Relaxed structures from a DFT study of the reaction PH3(g) → PH2* + H* (dissociative adsorption; PH2 goes to the Ga atom and H to the N atom) at two bonded surface atoms (bare Ga and bare N) on clean GaN(10-10)

They can include metastable forms and reference structures, such as a clean host or a free molecule. Learned potentials proposed many of the starting structures, and made any amorphous part.

A slab (Ga48H19N48P), relaxed in r2SCAN+rVV10 with the first 48 atoms held:
116
Lattice="12.7076 0 0 0 10.3482 0 0 0 25" pbc="T T F"
H 0 4.658 6
H 3.177 4.658 6
H 6.354 4.658 6
H 9.531 4.658 6
H 0 9.832 6
H 3.177 9.832 6
H 6.354 9.832 6
H 9.531 9.832 6
H 0 2.281 6.529
H 3.177 2.281 6.529
H 6.354 2.281 6.529
H 9.531 2.281 6.529
H 0 7.455 6.529
H 3.177 7.455 6.529
H 6.354 7.455 6.529
H 9.531 7.455 6.529
Ga 0 0 7.483
Ga 3.177 0 7.483
Ga 6.354 0 7.483
Ga 9.531 0 7.483
N 0 1.949 7.483
N 3.177 1.949 7.483
N 6.354 1.949 7.483
N 9.531 1.949 7.483
Ga 0 5.174 7.483
Ga 3.177 5.174 7.483
Ga 6.354 5.174 7.483
Ga 9.531 5.174 7.483
N 0 7.123 7.483
N 3.177 7.123 7.483
N 6.354 7.123 7.483
N 9.531 7.123 7.483
Ga 1.589 2.587 8.4
Ga 4.765 2.587 8.4
Ga 7.942 2.587 8.4
Ga 11.119 2.587 8.4
N 1.589 4.536 8.4
N 4.765 4.536 8.4
N 7.942 4.536 8.4
N 11.119 4.536 8.4
Ga 1.589 7.761 8.4
Ga 4.765 7.761 8.4
Ga 7.942 7.761 8.4
Ga 11.119 7.761 8.4
N 1.589 9.71 8.4
N 4.765 9.71 8.4
N 7.942 9.71 8.4
N 11.119 9.71 8.4
N 1.595 1.927 10.222
N 4.765 1.923 10.217
N 7.936 1.927 10.222
N 11.119 1.923 10.219
Ga 1.591 5.129 10.247
Ga 4.765 5.13 10.246
Ga 7.94 5.13 10.247
Ga 11.119 5.132 10.246
N 1.588 7.096 10.22
N 4.766 7.096 10.219
N 7.943 7.096 10.22
N 11.119 7.098 10.222
Ga 1.589 10.312 10.244
Ga 4.765 10.311 10.241
Ga 7.942 10.312 10.244
Ga 11.119 10.307 10.248
Ga 0.003 2.585 11.102
Ga 3.191 2.589 11.126
Ga 6.339 2.589 11.125
Ga 9.528 2.585 11.102
Ga 0.001 7.761 11.105
Ga 3.177 7.754 11.104
Ga 6.353 7.754 11.104
Ga 9.53 7.761 11.105
N 0 4.522 11.164
N 3.178 4.525 11.164
N 6.353 4.525 11.164
N 9.531 4.522 11.164
N 0.002 9.697 11.168
N 3.179 9.691 11.16
N 6.352 9.691 11.16
N 9.528 9.697 11.168
N 3.182 1.91 12.987
N 6.349 1.91 12.987
N 9.534 1.904 12.994
N 12.704 1.904 12.994
N 0.002 7.08 12.998
N 3.181 7.077 12.998
N 6.35 7.078 12.998
N 9.529 7.081 12.998
Ga 0.004 5.132 13.087
Ga 3.2 5.115 13.092
Ga 6.331 5.115 13.092
Ga 9.527 5.132 13.087
Ga 0.002 10.307 13.092
Ga 3.17 10.317 13.061
Ga 6.361 10.317 13.06
Ga 9.529 10.307 13.092
Ga 1.593 2.726 13.613
Ga 7.938 2.726 13.613
Ga 11.119 2.73 13.628
Ga 1.593 7.9 13.63
Ga 4.765 7.905 13.63
Ga 7.938 7.9 13.63
Ga 11.119 7.899 13.632
Ga 4.765 2.659 13.833
N 1.593 4.515 13.89
N 4.765 4.501 13.914
N 7.938 4.515 13.89
N 11.119 4.52 13.893
N 1.596 9.693 13.905
N 4.766 9.706 13.903
N 7.934 9.693 13.905
N 11.119 9.689 13.899
P 4.772 1.399 15.979
H 5.869 0.562 16.237
H 3.682 0.558 16.252
H 4.778 2.195 17.149
